DFT results

Crystal & Symmetry & Case & measured & Functional & Remark & Surface energy γ [J m-2] \\
\hline
α-cristobalite SiO2 & P41212 & (100) surface, 12.7 Å film & SiO2 (amorphous): mean surface energy 0.259 J/m² (296 K, heat of solution) & r2SCAN meta-GGA & doubtful: it includes the strain energy of another functional's geometry & 2.14 \\
(100) Ni$_3$Sn surface & Pmmn & 8.4 Å thick film & - & PET-OMat-S (machine-learned potential) & - & 1.39 \\
(010) HfTi$_2$NbN$_4$ surface & C2/m & 4.6 Å thick film & - & PET-OMat-S (machine-learned potential) & - & 2.52 \\
(010) PtNiGe$_2$ surface & P2$_1$/m & 5.4 Å thick film & - & DFT (PBEsol) & - & 1.52 \\